PBE predicts that Hg3PbTe4 (space group Cm) has a volume per atom of 37.7 Å³/atom.
r²SCAN predicts that Ba2TiPbO6 (space group P4/mmm) (P = 10 GPa) has a volume per atom of 13.4 Å³/atom.
PBE predicts that Ga2PSb (space group P3m1) (under biaxial strain of +1% in the (0001) plane) has a volume per atom of 25.7 Å³/atom.
PBE predicts that K3Cl2Br (space group P-3m1) has a volume per atom of 29.6 Å³/atom.
MACE-MPA-0 (machine-learned potential) gives MnFeIn4O8 (space group F-43m) (+1% biaxial strain in the (001) plane) (remark: not the ground state) a volume per atom of 13.9 Å³/atom.
PET-OMAD-S (machine-learned potential) predicts that SnBiSbS4 (space group I-4m2) (P = 3 GPa) has a volume per atom of 23.3 Å³/atom.
PBEsol predicts that WZr4C5 (space group R-3m) has a volume per atom of 12.1 Å³/atom.
PET-OMAD-S (machine-learned potential) gives Be2ZnCd3SSe5 (space group P3m1) a volume per atom of 22.7 Å³/atom.